## trigonal Cr₂N in P3̄1m, dilute O(N)
r2SCAN results
solution enthalpy at the solid solubility limit: 1.27 eV
relaxation volume ΔV_rel: 3.4 Å³ per solute atom

## rhombohedral Al₈C₇Zr in R3̄m, isolated Y solute atom
r2SCAN results
remark: it replaces Zr
solution enthalpy at the solid solubility limit: 0.64 eV
relaxation volume ΔV_rel: 5.6 Å³ per solute atom

## C49 TiSi2 in Cmcm, dilute P solute
r2SCAN results
remark: it replaces Si
solution enthalpy at the solid solubility limit: 0.91 eV
relaxation volume ΔV_rel: -1.1 Å³ per solute atom

## cubic CTi, isolated Ru solute atom
r2SCAN results
remark: it replaces Ti
solution enthalpy at the solid solubility limit: 1.45 eV
relaxation volume ΔV_rel: -1.5 Å³ per solute atom

## cubic Ag₈Ca₃ in Im3̄m, isolated Si solute atom
r2SCAN results
remark: it replaces Ag
solution enthalpy at the solid solubility limit: 0.46 eV
relaxation volume ΔV_rel: -7.5 Å³ per solute atom

## hexagonal Al₅Co₂ in P6₃/mmc, isolated Cu solute atom
r2SCAN results
remark: it replaces Co
solution enthalpy at the solid solubility limit: 0.29 eV
relaxation volume ΔV_rel: 3.4 Å³ per solute atom

## B2 CoGa in Pm3̄m, isolated Al solute atom
r2SCAN results
remark: it replaces Ga
solution enthalpy at the solid solubility limit: 0.00 eV
relaxation volume ΔV_rel: -0.6 Å³ per solute atom

## ZrCuSiAs in P4/nmm, dilute B solute on Si's site
r2SCAN results
solution enthalpy at the solid solubility limit: 2.09 eV
relaxation volume ΔV_rel: -7.4 Å³ per solute atom

## B33 TiNi in Cmcm, dilute V solute
r2SCAN results
remark: it replaces Ti
solution enthalpy at the solid solubility limit: 0.52 eV
relaxation volume ΔV_rel: -2.3 Å³ per solute atom
magnetic moment of the solute atom: 1.2 Bohr magnetons

## hexagonal AlCuY in P6̄2m, isolated Ru solute atom
r2SCAN results
remark: it replaces Cu
solution enthalpy at the solid solubility limit: 0.11 eV
relaxation volume ΔV_rel: -0.8 Å³ per solute atom

## L12 IrMn₃, isolated W solute atom
r2SCAN results
remark: it replaces Mn
solution enthalpy at the solid solubility limit: 0.87 eV
relaxation volume ΔV_rel: 1.6 Å³ per solute atom

## BaNi9As5 in P63/mmc, dilute La solute
r2SCAN results
remark: it replaces Ba
solution enthalpy at the solid solubility limit: -0.32 eV
relaxation volume ΔV_rel: -5.1 Å³ per solute atom